Simulation summary

Task: estimate the r2SCAN with hybrid band edges result for Si0.7Ta0.3O2.15 on gallium nitride (remark: a learned potential made the glass).
Answer: hole barrier 2.281 eV

Q: What does r2SCAN with HSE06 band edges give for a largely disordered AlZr gate electrode on alumina (remark: a learned potential made the glass; doubtful)?
A: The hole barrier is 4.648 eV.

Q: What does r2SCAN with HSE06 band edges give for a largely disordered Sr3Al gate electrode on hafnium silicate, interfacial oxygen 2 nm⁻² (remark: a learned potential made the glass; doubtful)?
A: The hole barrier is 5.099 eV.

Q: What does r2SCAN with HSE06 band edges give for a Nb3Zr gate electrode on alumina (remark: a learned potential made the glass; doubtful)?
A: The hole barrier is 4.636 eV.

Q: What does r2SCAN with HSE06 band edges give for a crystalline Mo3Ni gate electrode on zirconia (remark: a learned potential made the glass; doubtful)?
A: The hole barrier is 3.911 eV.

Q: What does r2SCAN with HSE06 band edges give for a W3Bi gate electrode on alumina (remark: a learned potential made the glass; doubtful)?
A: The hole barrier is 4.229 eV.

Task: estimate the r2SCAN with HSE06 band edges result for a Ca3Ta gate electrode on silica (remark: a learned potential made the glass; doubtful).
Answer: hole barrier 6.269 eV

Q: What does r2SCAN with HSE06 band edges give for a V3Sc gate electrode on alumina (remark: a learned potential made the glass; doubtful)?
A: The hole barrier is 4.843 eV.

Task: estimate the r2SCAN with hybrid band edges result for Be0.6Tb0.4O1.2 on gallium nitride (remark: a learned potential made the glass; 4f levels left out).
Answer: hole barrier 1.287 eV

Q: What does r2SCAN with HSE06 band edges give for a crystalline WZrC2 gate electrode on zirconia, interfacial oxygen 4.5 nm⁻² (remark: a learned potential made the glass; doubtful)?
A: The hole barrier is 3.958 eV.

Task: estimate the r2SCAN with hybrid band edges result for Si0.9Al0.1O0.43N1.01 on gallium nitride (remark: a learned potential made the glass).
Answer: hole barrier -0.075 eV

Q: What does r2SCAN with hybrid band edges give for Al0.8Ga0.2O1.5 on 4H-SiC (remark: a learned potential made the glass)?
A: The hole barrier is 2.971 eV.

Task: estimate the r2SCAN with HSE06 band edges result for largely disordered Ir3Lu on amorphous ZrO2 (remark: a learned potential made the glass; doubtful).
Answer: hole barrier 3.444 eV

Q: What does r2SCAN with HSE06 band edges give for Ru3Ta on amorphous ZrO2 (remark: a learned potential made the glass; doubtful)?
A: The hole barrier is 3.611 eV.

Task: estimate the r2SCAN with HSE06 band edges result for a crystalline Zr3YN4 gate electrode on alumina, interfacial oxygen 7 nm⁻² (remark: a learned potential made the glass; doubtful).
Answer: hole barrier 3.201 eV

Task: estimate the r2SCAN with HSE06 band edges result for a largely disordered Ti3Ni gate electrode on hafnium oxide, interfacial oxygen 7 nm⁻² (remark: a learned potential made the glass; doubtful).
Answer: hole barrier 4.381 eV

Q: What does r2SCAN with HSE06 band edges give for an Ir3Zr gate electrode on hafnium oxide (remark: a learned potential made the glass; doubtful)?
A: The hole barrier is 3.492 eV.

Q: What does r2SCAN with hybrid band edges give for Ba0.8La0.2O1.1 on 4H-SiC (remark: a learned potential made the glass)?
A: The hole barrier is 1.29 eV.

Task: estimate the r2SCAN with HSE06 band edges result for a crystalline Ni3V gate electrode on hafnium oxide (remark: a learned potential made the glass; doubtful).
Answer: hole barrier 3.697 eV

Task: estimate the r2SCAN with HSE06 band edges result for a largely disordered Au3Al gate electrode on alumina, interfacial oxygen 4.5 nm⁻² (remark: a learned potential made the glass; doubtful).
Answer: hole barrier 3.082 eV

Q: What does r2SCAN with HSE06 band edges give for crystalline TlZr on amorphous Al2O3 (remark: a learned potential made the glass; doubtful)?
A: The hole barrier is 4.682 eV.

Q: What does r2SCAN with HSE06 band edges give for crystalline Hf3WN4 on amorphous ZrO2 with 4.5 O/nm² between them (remark: a learned potential made the glass; doubtful)?
A: The hole barrier is 3.828 eV.

Task: estimate the r2SCAN with HSE06 band edges result for a crystalline Mo3AlC4 gate electrode on zirconia, interfacial oxygen 2 nm⁻² (remark: a learned potential made the glass; doubtful).
Answer: hole barrier 4.031 eV

Q: What does r2SCAN with HSE06 band edges give for a Bi3Ta gate electrode on hafnium silicate (remark: a learned potential made the glass; doubtful)?
A: The hole barrier is 4.319 eV.

Task: estimate the r2SCAN with HSE06 band edges result for a largely disordered Ba3Ta gate electrode on hafnium oxide (remark: a learned potential made the glass; doubtful).
Answer: hole barrier 4.669 eV

Q: What does r2SCAN with HSE06 band edges give for largely disordered CaRe on amorphous ZrO2 with 4.5 O/nm² between them (remark: a learned potential made the glass; doubtful)?
A: The hole barrier is 4.394 eV.

Q: What does r2SCAN with HSE06 band edges give for MoY on amorphous SiO2 (remark: a learned potential made the glass; doubtful)?
A: The hole barrier is 6.06 eV.

Q: What does r2SCAN with HSE06 band edges give for a Ta3V gate electrode on zirconia (remark: a learned potential made the glass; doubtful)?
A: The hole barrier is 3.86 eV.

Q: What does r2SCAN with HSE06 band edges give for a La3Tc gate electrode on alumina (remark: a learned potential made the glass; doubtful)?
A: The hole barrier is 4.858 eV.

Task: estimate the r2SCAN with HSE06 band edges result for a crystalline MoTaN2 gate electrode on hafnium oxide, interfacial oxygen 7 nm⁻² (remark: a learned potential made the glass; doubtful).
Answer: hole barrier 2.94 eV

Q: What does r2SCAN with HSE06 band edges give for a crystalline MoAlN2 gate electrode on alumina, interfacial oxygen 4.5 nm⁻² (remark: a learned potential made the glass; doubtful)?
A: The hole barrier is 3.471 eV.

Q: What does r2SCAN with HSE06 band edges give for a Nb3Be gate electrode on alumina (remark: a learned potential made the glass; doubtful)?
A: The hole barrier is 4.503 eV.